WCr(110) in Pm-3m, thickness t = 10.6 Å | HSE12 | WF: 5.1 eV
V5Co8 in R-3m, (10-11) surface, 7.8 Å film | PBEsol (remark: doubtful: the cells may be in different spin or electronic states, so their differences needn't come from the stated change) | WF: 4.6 eV
HfFeRhAl in F-43m, (110) surface, 10.8 Å film | MGGAC (remark: doubtful) | WF: 4.5 eV
Ti6C5 in C2/m, (110) surface, 8.7 Å film | LDA | WF: 3.0 eV
Sr2Ag2In(100) in C2/c, thickness t = 5.1 Å | PBEsol | WF: 2.5 eV
NbMoO4 in I-4m2, (100) surface, 4.0 Å film | rMS-RPBEl | WF: 3.8 eV
TiBi4(001) in C2/c, thickness t = 4.5 Å | PBEsol | WF: 3.9 eV
HfZrSnSe6, Ta incorporated on the Zr sublattice (Ta_Zr) in a sheet, site fraction 1/4 | r2SCAN | WF: 5.6 eV